* monoclinic intermetallic ScAg<sub>3</sub>Hg<sub>2</sub>(001) (#12): r²SCAN E<sub>surf</sub> 0.7 J/m²